Calculated properties

Cs₂CdZrO₄ [I4̄, No. 82] was studied in DFT-HSE06, where its cell volume per atom equals 22 Å3/atom.
Within DFT-PBEsol, CdSiPSb [I2₁2₁2₁, No. 24] is found to have a cell volume per atom of 25 Å3/atom.